First-principles data

At the B2GP-PLYP-D3(BJ)//ωB97X-D3(BJ) level, the gas-phase dissociative ionization e⁻ + Sn(O)Me2 → Sn(O)Me + CH3⁺ + 2 e⁻ (remark: not checked against measurements) shows a thermodynamic energy threshold E$_{thr}$ at 0 K of 12.27 eV.

According to transition-state theory on optB88-vdW//r²SCAN+rVV10, the reaction [C4H9O3P]H* + MoO2Cl2 → [C4H9O3P]MoO2Cl* + HCl at a full inhibitor layer of butylphosphonic acid (bound by BuPO3H2 + OH* → PC4H10O3* + H2O; 0.7 per nm²) on methylated amorphous SiO$_2$ with 2.8 Si-CH$_3$/nm² and 1.4 OH/nm² (model of SiOCH) (1.45 nm² surface unit cell, gas-phase pressure of 10 Pa) (remark: not checked against measurements; from a constrained structure, not a true saddle; one patch of a glass that a learned potential made; the constraint may raise the top; the slab may have a lower form; with estimated vibrations) has a log10(net TOF / s⁻¹) at 250 °C, without competing reactions of 3.1, a log10(net TOF / s⁻¹) at 400 °C, without competing reactions of 2.4 and a log10(net TOF / s⁻¹) at 550 °C, without competing reactions of 2.0.

At the r²SCAN + transition-state theory with a kT/h prefactor level, a Si dangling bond (backed by three C) near the interface of SiO2 on 4H-SiC(11-20) (0.8 Å into the 4H-SiC from interface 2, total charge +1, reaction: Si-H + H in a bond of the channel → bare Si + H2) (remark: one path at one site in one model; an end point may not be fully relaxed; a higher saddle may be missing; more than one step, with one saddle converged; the same calculation in HSE06 missed its lab check) shows a log10(k$_{rev}$/s⁻¹) with zero-point energy correction at 125 °C of -1.9 and a log10(k$_{rev}$/s⁻¹) with zero-point energy correction at 400 °C of 4.4.

According to r²SCAN+rVV10//rev-vdW-DF2, the reaction Cu(iPr-amd)* → Cu* + iPr-amd* on Cu(111) (iPr-amd: N,N'-diisopropylacetamidinate) (remark: the same calculation in rev-vdW-DF2 missed its lab check) has an activation barrier relative to the adsorbed reactant of 0.37 eV and a TS energy vs. gas-phase reactant of -3.20 eV.

At the RPBE//rev-vdW-DF2 level, the reaction Si2* → 2 Si* on Si-terminated C54-TiSi2(111) (remark: the saddle has no imaginary mode on a rigid slab; the surface itself rearranges) shows an activation barrier relative to the adsorbed reactant of 0.52 eV.

According to HSE06-D3(BJ)//r²SCAN+rVV10, the reaction NiI2* → Ni vacancy + NiI2(g) at a top Ni atom (originally bonded to 5 Cl) on NiCl2(10-14) (1.44 nm² cell) (remark: not checked against measurements) has a ΔE$_{des}$ of the etch product of 3.33 eV.

According to HISS, a thin-film stack with amorphous SiO$_2$ over amorphous InGaZnO$_4$ (interface #1) (remark: one small model of the interface; the same calculation in HSE06 missed its lab check) has a height of the valence band edge of amorphous InGaZnO$_4$ above that of amorphous SiO$_2$ of 0.51 eV and a conduction band edge offset between amorphous InGaZnO$_4$ and amorphous SiO$_2$ (positive when the InGaZnO$_4$ edge is lower) of 4.48 eV.

According to r²SCAN, lanthanum-doped HfO$_2$ in the polar Pca2_1 phase, La on 6.25% of cation sites with compensating V_O on 1.56% of O sites ((111) film with ε$_{xx}$ = ε$_{yy}$ = +1% in the film plane, one quasirandom Hf$_{30}$La$_2$O$_{63}$ supercell, monodomain, index 1 for the long axis, index 3 for the polarization direction relative to fluorite) (remark: not checked against measurements) has an effective d$_{33}$ of a film clamped by its substrate, along the film normal of -2.75 pm/V.

According to r²SCAN+rVV10, the reaction O-H* + Hf(MeCp)2Me2 → O-Hf(MeCp)2Me* + CH4 (Hf(MeCp)2Me2 = dimethylbis(methylcyclopentadienyl)hafnium) on amorphous WO3 with 4.1 OH per nm² (a model of tungsten's native oxide) (1.46 nm² cell) (remark: one patch of a glass that a learned potential made) has a d$_{TS}$(H–C) of the bond formed in the reaction of 1.48 Å, a d$_{TS}$(Hf–O) of the bond formed in the reaction of 3.44 Å, a d$_{TS}$(O–H) of the bond cleaved in the reaction of 1.14 Å, a d$_{TS}$(Hf–C) of the bond cleaved in the reaction of 2.35 Å, a lower bound on the magnitude of the imaginary vibrational frequency at the transition state of 585 cm⁻¹ and a zero-point vibrational energy (ZPVE) correction to the transition-state energy vs separated reactants of -0.04 eV.

At the transition-state theory on HSE06-D3(BJ)//r²SCAN+rVV10 level, the reaction SiH3Me → SiH2Me* + H* (opening one of the surface's Si-Si bonds; SiH3Me = methylsilane) on Si(110), with one H on each top Si atom (1.25 nm² cell, gas at 10 Pa) (remark: r2SCAN+rVV10 missed its lab check on sticking probabilities; the product can fall back, so it assumes a further step that takes 1 s; with estimated vibrations) shows a log10(net TOF / s⁻¹) at 150 °C, without competing reactions of -26.1, a log10(net TOF / s⁻¹) at 250 °C, without competing reactions of -20.9, a log10(net TOF / s⁻¹) at 350 °C, without competing reactions of -17.8 and a log10(net TOF / s⁻¹) at 450 °C, without competing reactions of -16.9.

At the B2GP-PLYP-D3(BJ)//ωB97X-D3(BJ) level, e + TiOCl → O + TiCl+ + 2e (dissociative ionization, gas phase) (remark: not checked against measurements) shows a thermodynamic energy threshold E$_{thr}$ at 0 K of 14.12 eV.

At the optB86b-vdW on r²SCAN geometries level, W diffusing by the vacancy mechanism in RuTi [#221] (substituting for Ru, as a complex with a vacant Ru site) (remark: not checked against measurements) shows a vacancy–solute binding energy, positive for attraction of -0.04 eV.

At the r²SCAN + transition-state theory level, interstitial H in amorphous Ga-Zn oxide (Ga:Zn = 2:1) (168-atom sample no. 4) (remark: a learned potential made the glass; not checked against measurements) shows a proton-to-deuteron diffusion coefficient ratio at 100 °C of 1.6, a proton-to-deuteron diffusion coefficient ratio at 200 °C of 1.5, a proton-to-deuteron diffusion coefficient ratio at 300 °C of 1.4 and a proton-to-deuteron diffusion coefficient ratio at 400 °C of 1.4.

At the ωB97M-V//ωB97X-D3(BJ) level, the gas-phase dissociative electron attachment e⁻ + TiCl3(NHMe) → TiCl3⁻ + NHMe (remark: not checked against measurements; unsure, as CCSD(T) disagrees) shows a thermodynamic energy threshold E$_{thr}$ at 0 K of 0.87 eV.

At the r²SCAN level, an O atom (bonded to 2 Ga and 1 Zn; 3.36 Å from the defect) at interstitial H (charge +1; as a hydroxyl; nearest metals Zn at 2.5 Å, In at 2.5 Å, Zn at 2.7 Å, In at 2.8 Å and Ga at 3.5 Å) in amorphous In-Ga-Zn oxide (In:Ga:Zn = 3:1:2) (remark: such values missed their lab check; a learned potential made the glass; includes a lasting rearrangement of the glass) shows a C_Q (e²qQ/h) of ¹⁷O of 3.09 MHz and an asymmetry parameter of the nuclear quadrupole interaction of 0.36.

At the ωB97M-V//ωB97X-D3(BJ) level, gaseous W(NH3) (name: amminetungsten) shows a W 6s character of the vertically ionized orbital of 86 %, a W 5d character of the vertically ionized orbital of 6 % and an RMS radius of the orbital vacated by vertical ionization of 2.1 Å.

According to r²SCAN+rVV10, one Ne atom in amorphous SiO2 with one OH group to six Si (modelled as Si36O75H6) (at one cell's bottleneck, in a ring of 7 Si and 7 O atoms, centred 2.15 Å from the nearest atom of the undisturbed glass, closest contact Ne to O 2.52 Å, at the transition state) (remark: the glass is a bond-switching model) has a Bader topological charge of Ne of -0.02 e, a max. glass-atom displacement of 0.38 Å and a distortion energy of the glass matrix of 0.12 eV.

According to r²SCAN, the Σ3 (112)[1-10] symmetric tilt grain boundary in CsCl-type RhAl has a radius of the largest empty sphere, measured to the nearest atom center of 1.90 Å.

At the transition-state theory on RPBE//r²SCAN+rVV10 level, the reaction PH* → P* + H* (decomposition of an adsorbed fragment; the group's H moves to a surface Si atom that is two bonds from its site) bridging the two atoms of one dimer (Si and Si) on otherwise clean pseudomorphic Si$_{0.5}$Ge$_{0.5}$(001)-2×1 on Si (−2.0% in-plane strain) (slab model with a 2.36 nm² lateral cell) (remark: r2SCAN+rVV10 missed its lab check on barriers; one random arrangement of the alloy; the path was followed in a higher electronic state) shows a log₁₀ of the first-order rate constant for barrier crossing at 400 °C, in s⁻¹ of 5.8, a log₁₀ of the first-order rate constant for barrier crossing at 600 °C, in s⁻¹ of 7.4, a log₁₀ of the first-order rate constant for barrier crossing at 800 °C, in s⁻¹ of 8.5 and a log₁₀ of the first-order rate constant for barrier crossing at 1000 °C, in s⁻¹ of 9.2.

According to HISS, a Si dangling bond (backed by three Si) near the interface of SiO2 on Si0.75Ge0.25(001) strained to Si (0.8 Å into the Si0.75Ge0.25 from interface 2, total charge 0, reaction: Si• + NH3 → Si-NH2 + H) (remark: one path at one site in one model; the bonds that change differ from those named; the released atom ends up bonded, not free; not checked against measurements) has an initial-state energy on the reaction path, measured from the bare neutral dangling bond and isolated NH$_3$ of -0.35 eV and an apparent reaction barrier measured from the isolated neutral dangling bond and gaseous NH$_3$ of 1.53 eV.

At the r²SCAN+rVV10 level, a stack of MoS2, WS2 and WS2 (bottom to top) in AbA BaB CbC stacking (stacking listed bottom to top, anions in uppercase, layers strained to a common in-plane lattice constant) (remark: not checked against measurements) shows a valence band edge E$_v$ at the zone centre relative to the vacuum above the top surface of -5.386 eV, a fraction of the VBM state localized on layer 1 from the bottom of 15 %, a fraction of the VBM state localized on layer 2 from the bottom of 62 %, a fraction of the VBM state localized on layer 3 from the bottom of 24 %, a vacuum-aligned CBM at K (top-side vacuum reference) of -4.305 eV and a layer 1 character of the conduction-band minimum (bottom layer = 1) of 100 %.

At the PBEsol + harmonic transition-state theory on rescaled r²SCAN geometries and vibrations level, interstitial C (C$_{i}$) diffusion in ZrN (zirconium(III) nitride) [#225] (at the energy minimum C displaces one N atom and sits on its lattice site) (remark: not checked against measurements; most of the impurity would be trapped at vacancies, so a measured diffusivity would be lower) shows a log10 of the diffusion coefficient in m²/s at 100 °C of -36.3, a log10 of the diffusion coefficient in m²/s at 400 °C of -23.2, a log10 of the diffusion coefficient in m²/s at 800 °C of -17.1, a diffusion activation energy Q (from the slope of the Arrhenius plot at 400 °C) of 2.18 eV and a log10 D$_0$ (D$_0$ in m²/s, T = 400 °C) of -6.8.

According to r²SCAN+rVV10, monoclinic (P21/c) Hf0.5Zr0.5O2 with Lu on 6.25% of the cation sites and compensating vacancies on 1.56% of the O sites (clamped to the polar phase's (001) plane at 0% biaxial strain, in its own lowest orientation, one quasi-random Hf15Zr15Lu2O63 cell) (remark: not checked against measurements) has a minimum pseudocubic lattice parameter of 5.051 Å, a b$_{pc}$ (a$_{pc}$ ≤ b$_{pc}$ ≤ c$_{pc}$) of 5.255 Å and a longest cell edge in the pseudocubic setting of 5.280 Å.

According to ωB97X-D3(BJ), gaseous SnMe(vinyl) (name: methyl(vinyl)tin) has a shortest distance from the central tin atom to a ligand carbon atom of 2.156 Å, a largest Sn–C separation between centre and ligand of 2.177 Å and a carbon–tin–carbon angle of 94 °.

According to r²SCAN, a C dopant on a Zn site (C$_{Zn}$) in wurtzite zinc monoxide (q = +2, C displaced from the lattice site after relaxation) (remark: rough, as an atom is too loosely held to be harmonic) has a C–O bond-stretching force constant k (3 closest O among the neighbours of C and of its original site) of 27.4 eV/Å² and a C–O bond-stretching force constant (4th closest O atom among the neighbours of C and of its original site) of -1.9 eV/Å².

At the HSE06 on r²SCAN+rVV10 geometries level, wurtzite-type Al$_{0.67}$Sc$_{0.33}$N with yttrium substituted on 8.33% of the cation sites (-1% biaxially strained (0001) film, disorder represented by a single Al$_{28}$Sc$_{16}$Y$_4$N$_{48}$ SQS, concerted polarization flip through the flat-layered hexagonal structure) (remark: not checked against measurements) shows a polarisation switching barrier of 284.6 meV per formula unit.

At the HSE06 on HSE06+D3(BJ) geometries level, an Al atom (bonded to 4 O at 1.72 to 1.81 Å; 1.9 Å into the amorphous Al2O3 from the interface) in a stack of monolayer MoS$_2$ capped with amorphous Al$_2$O$_3$ (remark: one small model of the interface) shows an IAO-derived net atomic charge q(Al) in the ground state of 1.37 e.

At the r²SCAN level, interstitial O in amorphous In-Ga-Zn oxide (In:Ga:Zn = 2:1:3) (at a site where it rests at charge 0 as a peroxide ion, with O bonded to In at 2.09 Å, In at 2.19 Å, and O bonded to In at 2.20 Å, Zn at 2.24 Å) (remark: a learned potential made the glass; not checked against measurements, and a related check on crystals missed; one site in one model) shows a (0/2-) level relative to the valence band maximum of 0.29 eV.

According to HSE06 + Boltzmann transport with a constant relaxation time, Zr2Cu [I4/mmm] (r2SCAN structure) (remark: the same calculation in r2SCAN missed its lab check on Hall coefficients for a constant mean free path; the lattice has imaginary phonons at 295 K in one or more functionals; the mean Hall coefficient's sign depends on the scattering that is assumed) has an ordinary Hall effect (OHE) coefficient in a weak a-axis magnetic field at 295 K (negative for electrons) of 1.92 ×10⁻¹⁰ m³/C, a normal Hall coefficient at 295 K in a weak magnetic field parallel to c (negative for n-type conduction) of -1.28 ×10⁻¹⁰ m³/C and a directional mean of the ordinary Hall coefficient for ω$_{cτ}$ ≪ 1 at 295 K (R$_H$ < 0 for electrons) of 0.852 ×10⁻¹⁰ m³/C.

At the HSE06 on r²SCAN geometries level, an In atom (bonded to 6 O; to 5 O without the defect; 2.74 Å from the defect) at interstitial H (charge -1; as a hydroxyl; nearest metals In at 2.7 Å, In at 2.7 Å, In at 3.0 Å, In at 3.3 Å and In at 3.5 Å) in amorphous phase of In-Ga-Zn-O with 3:1:1 cation stoichiometry (remark: such values missed their lab check, which had only other elements; a learned potential made the glass; it may ionize in a larger cell; metals trap two of the electrons, and in HSE06 such forms are almost never as stable as charge +1) shows a quadrupole coupling constant C_Q of ¹¹⁵In of 323 MHz.

At the ωB97M-V//r²SCAN+rVV10 level, the reaction Ti* + F* + Sn(acac)2(g) → Ti(acac)* + SnF(acac)(g) at a top Ti atom (originally bonded to 4 O and 2 F) on fluorinated anatase TiO2(101), with 10.3 F per nm² (1.16 nm² cell) (remark: not checked against measurements) shows a reaction energy for uptake of the ligand of -0.37 eV.

At the HSE level, hydrogen interstitial defect in amorphous In-Ga-Zn oxide of metal composition In:Ga:Zn = 1:3:6 (site-averaged) (remark: a learned potential made the glass; not checked against measurements; the RPA puts such levels lower in energy) shows a level depth E$_C$ − ε(+1/-1) with charge -1 limited to the hydride form of -0.59 eV.